Calculated properties

| Crystal | Symmetry | Case | Functional | Remark | Substitution energy [eV] |
|---|---|---|---|---|---|
| InN | No. 216 | tin substitutional on indium (SnIn), 1 in 16 | GGA-PBEsol | doubtful: it includes the strain energy of another functional's geometry | -0.1 |
| MgCdZnO3 | No. 8 | nickel substitutional on zinc (NiZn), 1 in 6 | GGA-PBEsol | - | 2.4 |
| In3Al2GaN6 | No. 8 | arsenic substitutional on nitrogen (AsN) (site 4 of 4), 1 in 24 | GGA-PBEsol | - | 3.3 |
| Li6LaYBi4 | No. 10 | selenium substitutional on bismuth (SeBi) (next to 2 La, 7 Li and 1 Y), 1 in 8 | SevenNet-l3i5 (machine-learned potential) | - | -1.5 |
| Zr5Al2C3 | R-3m | B substituting for C (site 1 of 2), 1 in 9 | LDA | doubtful: it includes the strain energy of another functional's geometry | 1.3 |
| GaIn2P2As | No. 156 | lead substitutional on gallium (PbGa), 1 in 4 | PBE+D3(BJ) | - | 1.5 |
| TaNbAl6 | No. 65 | zirconium substitutional on niobium (ZrNb), under -0.75% of biaxial strain in the (010) plane ({001} on the underlying tetragonal axes), 1 in 4 | MACE-MPA-0 (machine-learned potential) | - | 0.0 |
| YNbO4 | No. 13 | hydrogen substitutional on oxygen (HO) (4-fold site), 1 in 16 | MACE-MPA-0 (machine-learned potential) | - | 4.3 |
| TaMoS3Se | P3m1 | P substituting for S (site 1 of 3), 1 in 12 | PBE+D3(BJ) | - | 2.2 |
| ZrTiS4 | No. 164 | arsenic substitutional on sulfur (AsS) (next to 3 Zr), 1 in 16 | LDA | doubtful: it includes the strain energy of another functional's geometry | 2.4 |
| InGaSe2 | No. 186 | mercury substitutional on gallium (HgGa), under -1.5% of biaxial strain in the (0001) plane, 1 in 8 | PBE+D3(BJ) | doubtful | 1.3 |
| MgTiO3 | No. 12 | phosphorus substitutional on oxygen (PO) (3-fold site), 1 in 18 | MACE-MPA-0+D3(BJ) (machine-learned potential) | - | 6.8 |
| SrCd2As2 | P-3m1 | Na substituting for Sr, under +1.2% of biaxial strain in the (0001) plane (on the ordered crystal's own axes), 1 in 6 | MACE-MPA-0 (machine-learned potential) | - | 1.8 |
| L12 Ag3In | - | lead substitutional on indium (PbIn), 1 in 8 | LDA | doubtful: it includes the strain energy of another functional's geometry | 0.8 |
| Ta3Nb5N8 | No. 6 | bismuth substitutional on niobium (BiNb) (site 1 of 5), 1 in 10 | optB88-vdW | doubtful: it includes the strain energy of another functional's geometry | 6.2 |
| WMoGe2Si2 | No. 99 | niobium substitutional on tungsten (NbW), 1 in 4 | MACE-MPA-0 (machine-learned potential) | - | -0.8 |
| Ti4NbN5 | No. 12 | oxygen substitutional on nitrogen (ON) (next to 2 Nb and 4 Ti), 1 in 15 | GGA-PBEsol | - | -1.4 |
| MnS | No. 166 | antimony substitutional on manganese (SbMn), 1 in 14 | GGA-PBEsol | - | 1.7 |
| Li9Al4 | No. 2 | iron substitutional on aluminum (FeAl) (site 2 of 2), 1 in 8 | GGA-PBE | - | 1.8 |
| Ag3Sb | Pmm2 | Mg substituting for Ag (site 3 of 3), 1 in 24 | PET-OMat-S (machine-learned potential) | - | -0.6 |
| W2S3Te | No. 156 | bromine substitutional on sulfur (BrS) (site 3 of 3), 1 in 12 | PET-MAD-S 1.6+D3(BJ) (machine-learned potential) | - | 1.2 |
| In4TeSeS2 | No. 156 | arsenic substitutional on selenium (AsSe), 1 in 4 | MACE-MPA-0 (machine-learned potential) | doubtful: it includes the strain energy of another functional's geometry | 1.6 |
| C15 TiCo2 | No. 227 | nickel substitutional on cobalt (NiCo), 1 in 16 | GGA-PBEsol | - | 0.0 |
| MgCu2-type ScNi2 | - | hafnium substitutional on scandium (HfSc), 1 in 8 | PET-OMat-S (machine-learned potential) | - | 0.1 |